DFT results

mohrite ((NH4)2Fe(SO4)2·6H2O) by r2SCAN+U+rVV10 shifted to the HSE06 gap -> refractive index at long wavelengths 1.53, electronic permittivity 2.34, refractive index at 589 nm 1.54, birefringence at long wavelengths 0.016, birefringence at 589 nm 0.016, Abbe number 75 [experiment: refractive index = 1.49 (at 589 nm), size of the birefringence = 0.0119 (monoclinic Tutton's salt, single crystal, at 589 nm)]
K2CuCr2O8·2H2O in P-1, triclinic by r2SCAN shifted to the HSE06 gap -> refractive index at long wavelengths 1.84, electronic permittivity 3.39, refractive index at 589 nm 1.89, birefringence at long wavelengths 0.050, birefringence at 589 nm 0.062, Abbe number 26
AgCd3Cl8 in C2/m, monoclinic by r2SCAN+rVV10 shifted to the HSE06 gap -> refractive index at long wavelengths 2.10, electronic permittivity 4.40, refractive index at 589 nm 1.83, birefringence at long wavelengths 0.216, birefringence at 589 nm 0.265, onset of direct absorption at 1 per μm 1.38 eV
Ca3SSe2 in Immm, orthorhombic by r2SCAN+rVV10 shifted to the HSE06 gap -> refractive index at long wavelengths 2.21, electronic permittivity 4.90, refractive index at 589 nm 2.31, birefringence at long wavelengths 0.002, birefringence at 589 nm 0.002, Abbe number 17
diyttrium tritelluride in Fddd, orthorhombic by r2SCAN shifted to the HSE06 gap + spin-orbit coupling -> refractive index at long wavelengths 2.88, electronic permittivity 8.30, refractive index at 589 nm 3.83, birefringence at long wavelengths 0.009, birefringence at 589 nm 0.021, onset of direct absorption at 1 per μm 1.91 eV
CdF6Tl2V in Fm-3m, cubic by r2SCAN+U shifted to the HSE06 gap -> refractive index at long wavelengths 1.78, electronic permittivity 3.18, refractive index at 589 nm 1.82, onset of direct absorption at 1 per μm 2.87 eV, calculated onset above band gap 1.34 eV, onset of direct absorption at 10 per μm 5.50 eV
AcErO3 in Pnma, orthorhombic by r2SCAN shifted to the HSE06 gap -> refractive index at long wavelengths 1.99, electronic permittivity 3.95, refractive index at 589 nm 2.02, birefringence at long wavelengths 0.029, birefringence at 589 nm 0.031, Abbe number 44
CeNa2S6Sb2 in C2/m, monoclinic by r2SCAN+rVV10 shifted to the HSE06 gap -> refractive index at long wavelengths 2.82, electronic permittivity 7.97, refractive index at 589 nm 3.11, birefringence at long wavelengths 0.520, birefringence at 589 nm 0.921, onset of direct absorption at 1 per μm 1.75 eV
ordered Mg0.2Hg0.8S in I-4m2, tetragonal by r2SCAN+rVV10 shifted to the HSE06 gap -> refractive index at long wavelengths 2.72, electronic permittivity 7.39, refractive index at 589 nm 2.66, birefringence at long wavelengths 0.053, birefringence at 589 nm 0.121, onset of direct absorption at 1 per μm 0.98 eV
CdClIO2Pb2 in Cm, monoclinic by r2SCAN+rVV10 shifted to the HSE06 gap -> refractive index at long wavelengths 2.27, electronic permittivity 5.16, refractive index at 589 nm 2.38, birefringence at long wavelengths 0.098, birefringence at 589 nm 0.122, Abbe number 15
monoclinic iron(III) sulphate by r2SCAN+U shifted to the HSE06 gap -> refractive index at long wavelengths 1.78, electronic permittivity 3.19, refractive index at 589 nm 1.84, birefringence at long wavelengths 0.007, birefringence at 589 nm 0.009, Abbe number 16 [experiment: refractive index = 1.802 (at 589 nm, least principal value, biaxial form)]
CaN4WZn2 in Pmn2_1, orthorhombic by r2SCAN shifted to the HSE06 gap -> refractive index at long wavelengths 2.40, electronic permittivity 5.75, refractive index at 589 nm 2.50, birefringence at long wavelengths 0.016, birefringence at 589 nm 0.025, Abbe number 18